Simulation summary

| formula | system | theory | remark | result |
|---|---|---|---|---|
| oxygen at the (001) twist boundary (Σ5) of fcc copper | interstitial dopant, areal concentration 1.56×10¹⁸ m⁻² | LAK + Landauer transport | the same calculation in r2SCAN missed its lab check on pure metals' clean boundaries; may not be converged | segregation-induced change in GB specific resistance 0.136 fΩ m²; Sharvin-corrected specific resistance 0.292 fΩ m²; mean electron reflection probability 24.4 %; Landauer–Büttiker conductance per unit area 0.8347 ×10¹⁵ S/m² |
| Ti at the Σ7(321)[-111] symmetric tilt GB in bcc Mo | on Mo sites, solute coverage 5.38 atoms/nm² | r²SCAN + Landauer transport | this method missed its lab check on pure metals' clean boundaries; the solute hardly binds there; the solute's site lies off the boundary plane; the solute changed the boundary's structure; may not be converged | segregation-induced change in GB specific resistance 0.149 fΩ m²; Sharvin-corrected specific resistance 0.915 fΩ m²; mean electron reflection probability 52.2 %; Landauer–Büttiker conductance per unit area 0.5700 ×10¹⁵ S/m² |
| P at the Σ7 (21-30)[0001] STGB in hcp Ru | on Ru sites, solute coverage 1.64 atoms/nm² | PBEsol + Landauer transport | the same calculation in r2SCAN missed its lab check on pure metals' clean boundaries; the solute changed the boundary's structure; may not be converged | segregation-induced change in GB specific resistance 0.119 fΩ m²; Sharvin-corrected specific resistance 0.698 fΩ m²; mean electron reflection probability 50.5 %; Landauer–Büttiker conductance per unit area 0.7228 ×10¹⁵ S/m² |
| interstitial B at the Σ11 (113)[1-10] symmetric tilt grain boundary in fluorite CoSi2 | solute coverage 2.13 atoms/nm² | r²SCAN + Landauer transport | this method missed its lab check on pure metals' clean boundaries; may not be converged | segregation-induced change in GB specific resistance 0.94 fΩ m²; Sharvin-corrected specific resistance 2.93 fΩ m²; mean electron reflection probability 70.1 %; Landauer–Büttiker conductance per unit area 0.2397 ×10¹⁵ S/m² |
| Si substituting for Sc at the Σ11 (113)[1-10] symmetric tilt grain boundary in L12 Al3Sc | solute coverage 0.9 atoms/nm² | PBEsol + Landauer transport | the same calculation in r2SCAN missed its lab check on pure metals' clean boundaries; may not be converged | segregation-induced change in GB specific resistance -0.29 fΩ m²; Sharvin-corrected specific resistance 1.43 fΩ m²; mean electron reflection probability 45.0 %; Landauer–Büttiker conductance per unit area 0.3158 ×10¹⁵ S/m² |
| interstitial O at the asymmetric 52.2° grain boundary (3 -4 0)/(2 -11 10) (Σ75) in CsCl-type NiAl | site ranked 128 of 141 from the most stable by a learned potential, 0.81 solute atoms per nm² | r²SCAN + Landauer transport | this method missed its lab check on pure metals' clean boundaries; may depend on the cell's size; may not be converged | segregation-induced change in GB specific resistance 0.12 fΩ m²; Sharvin-corrected specific resistance 0.842 fΩ m²; mean probability of electron backscattering into the (3 -4 0) grain for incidence from that grain 46.2 %; mean probability of electron backscattering into the (2 -11 10) grain for incidence from that grain 46.7 %; Landauer–Büttiker conductance per unit area 0.5516 ×10¹⁵ S/m² |
| Sc at the Σ5 (210)[001] symmetric tilt grain boundary in fcc Rh | substituting for Rh, 1.24 solute atoms per nm² | r²SCAN + Landauer transport | this method missed its lab check on pure metals' clean boundaries; may not be converged | segregation-induced change in GB specific resistance 0.064 fΩ m²; Sharvin-corrected specific resistance 0.373 fΩ m²; mean electron reflection probability 46.8 %; Landauer–Büttiker conductance per unit area 1.254 ×10¹⁵ S/m² |
| Σ5 (310)[001] symmetric tilt GB in CsCl-type RuAl with Si on Ru sites | solute coverage 3.55 atoms/nm² | PBEsol + Landauer transport | the same calculation in r2SCAN missed its lab check on pure metals' clean boundaries; may not be converged | segregation-induced change in GB specific resistance -0.060 fΩ m²; Sharvin-corrected specific resistance 2.18 fΩ m²; mean electron reflection probability 74.1 %; Landauer–Büttiker conductance per unit area 0.3397 ×10¹⁵ S/m² |
| copper at the Σ5 [001](210) symmetrical tilt grain boundary in fcc iridium | on Ir sites, solute coverage 6.05 atoms/nm² | PBEsol + spin-orbit coupling + Landauer transport | the same calculation in r2SCAN missed its lab check on pure metals' clean boundaries; may not be converged | segregation-induced change in GB specific resistance 0.495 fΩ m²; Sharvin-corrected specific resistance 0.991 fΩ m²; mean electron reflection probability 66.0 %; Landauer–Büttiker conductance per unit area 0.6656 ×10¹⁵ S/m² |
| Co on the Ti sublattice at the (011) twin in C54 TiSi2 | solute loading 3.53 atoms nm⁻², a the shortest axis, c the longest | r²SCAN + Landauer transport | this method missed its lab check on pure metals' clean boundaries; the solute hardly binds there; the solute's site lies off the boundary plane; may not be converged | segregation-induced change in GB specific resistance 1.73 fΩ m²; Sharvin-corrected specific resistance 2.56 fΩ m²; mean electron reflection probability 61.0 %; Landauer–Büttiker conductance per unit area 0.2383 ×10¹⁵ S/m² |
| interstitial oxygen impurity at the 31° asymmetrical (-5 -3 4)/(-3 2 1) boundary in CuAl2 (θ phase) | site 29 of 88, sorted from most to least stable with an ML potential, 0.91 solute atoms nm⁻² | LAK + Landauer transport | the same calculation in r2SCAN missed its lab check on pure metals' clean boundaries | segregation-induced change in GB specific resistance 0.044 fΩ m²; Sharvin-corrected specific resistance 1.08 fΩ m²; mean probability of electron backscattering into the (-5 -3 4) grain for incidence from that grain 50.8 %; mean probability of electron backscattering into the (-3 2 1) grain for incidence from that grain 49.3 %; Landauer–Büttiker conductance per unit area 0.4642 ×10¹⁵ S/m² |